First-principles data

When rhombohedral Al₃InP₃Sb [R3m] is calculated with PET-OMAD-S (machine-learned potential), the ΔHf is -0.31 eV per atom.
When Nb3MoNi2Cu2 [P4mm] is calculated with HISS, the calculated energy gap is 0.00 eV.
We ran MVS on a (110)-oriented film of AlRu₂Mo (about 8 Å thick) and found that its DOS near EF (about ±0.2 eV) is 0.731 states/eV per atom.
We ran r²SCAN on a neutral vacant H site (site 1 of 2) in monoclinic BaH₄O₂Br₂ [C2/c] (36-atom cell, from the pure elements) and found that its formation energy is 2.71 eV.
We ran GGA-PBEsol on a neutral vacant As site (site 3 of 4) in monoclinic BeAs₂ [P2₁/c] (48-atom cell) (remark: doubtful: the moment doesn't fit the electron count, so bands are partly filled on this k-mesh) and found that its net magnetic moment of the simulation cell (spin only) is 0.831 μB and its highest spin magnetic moment among all atomic sites is 0.171 μB.
When tetragonal Ti₂Sc₂Ge₂N [I4/mmm] is calculated with PET-MAD-S 1.6 (machine-learned potential), the Hill shear modulus is 56.05 GPa, the VRH Young's modulus is 144.2 GPa, the elastic stiffness constant C11 is 209.1 GPa, the elastic stiffness constant C12 is 92.19 GPa, the elastic stiffness constant C13 is 50.19 GPa and the elastic stiffness constant C33 is 211.2 GPa.
We ran mBEEF on the rhombohedral SnZnIrSr (11-20) surface [R3m] (8.8 Å film) and found that its DOS near EF (about ±0.2 eV) is 0.408 states/eV per atom.
When the orthorhombic LaSeCl (100) surface [Pnma] (15.0 Å film) is calculated with r²SCAN, the surface formation energy is 0.72 J m⁻².